DFT results

When cubic Ni$_{2}$ZnGa [Fm$\bar{3}$m, no. 225] (ISPIN = 1) is calculated with r2SCAN meta-GGA, the bulk modulus is 175 GPa.

When tetragonal MgCu$_{2}$Au$_{5}$ [P4/mmm, no. 123] is calculated with r2SCAN meta-GGA, the bulk modulus is 139 GPa.

When cubic VW$_{2}$Mo [Fm$\bar{3}$m, no. 225] is calculated with r2SCAN meta-GGA, the bulk modulus is 281 GPa.

We ran r2SCAN meta-GGA on WOsGe [F-43m] and found that its bulk modulus is 244 GPa.

We ran r2SCAN+rVV10 on orthorhombic LaCuMgTe$_{3}$ [Cmcm, no. 63] and found that its bulk modulus is 54 GPa.

When BaZn2Al2 [I4/mmm] is calculated with r2SCAN meta-GGA, the bulk modulus is 53 GPa.

We ran r2SCAN meta-GGA on hexagonal NaCuSb [P6$_{3}$/mmc, no. 194] and found that its bulk modulus is 36 GPa.

We ran r2SCAN meta-GGA on tetragonal Pd$_{2}$AgCd$_{3}$ [P4/mmm, no. 123] and found that its bulk modulus is 108 GPa.

When tetragonal EuRe$_{2}$Ru$_{2}$B$_{4}$ [P$\bar{4}$, no. 81] is calculated with DFT (PBE), the bulk modulus is 229 GPa.

We ran r2SCAN meta-GGA on Y2ZrO4S [R-3m] and found that its bulk modulus is 156 GPa.

We ran r2SCAN+rVV10 on CsNaCrO4 [P63] and found that its bulk modulus is 28 GPa.

When cubic CaTbMg$_{2}$ [Fm$\bar{3}$m, no. 225] is calculated with DFT (PBE), the bulk modulus is 34 GPa.

We ran r2SCAN meta-GGA on trigonal VCoP$_{2}$ [P$\bar{3}$m1, no. 164] (ISPIN = 1) and found that its bulk modulus is 193 GPa.

When monoclinic Cs$_{2}$Ga$_{2}$Sn$_{3}$O$_{10}$ [C2/m, no. 12] is calculated with r2SCAN meta-GGA, the bulk modulus is 122 GPa.

When triclinic K$_{2}$Sr$_{2}$Mo$_{3}$O$_{12}$ [P1, no. 1] is calculated with r2SCAN meta-GGA, the bulk modulus is 29 GPa.

We ran r2SCAN+rVV10 on chalcopyrite silver aluminum selenide and found that its bulk modulus is 62 GPa.

We ran r2SCAN meta-GGA on cubic RhInSn [F$\bar{4}$3m, no. 216] and found that its bulk modulus is 114 GPa.

We ran r2SCAN+rVV10 on orthorhombic RbNb$_{3}$O$_{2}$N$_{4}$ [Immm, no. 71] and found that its bulk modulus is 80 GPa.

We ran r2SCAN meta-GGA on Rb5Au4O8F [Pmmm] and found that its bulk modulus is 54 GPa.

When cubic Gd$_{2}$CuZn [Fm$\bar{3}$m, no. 225] is calculated with DFT (PBE), the bulk modulus is 59 GPa.

When Ti3Co5B2 [P4/mbm] is calculated with DFT (PBE), the bulk modulus is 223 GPa.

We ran r2SCAN meta-GGA on cubic PdPbSn [F$\bar{4}$3m, no. 216] and found that its bulk modulus is 78 GPa.

In the lab, MnTe2 (Pnnm) shows a bulk modulus of 36 GPa (marcasite). When orthorhombic manganese ditelluride [Pnnm, no. 58] is calculated with r2SCAN+rVV10, the bulk modulus is 40 GPa.

We ran r2SCAN meta-GGA on hexagonal MgCo$_{3}$B$_{2}$ [P6/mmm, no. 191] and found that its bulk modulus is 217 GPa.